Computed values

Crystal	Symmetry	Method	Density of states within about 0.2 eV of the Fermi energy [states/eV per atom]	Average electron speed at the Fermi level [10⁵ m/s]
chromium mononitride	P-6m2	PBEsol	0.669	3.456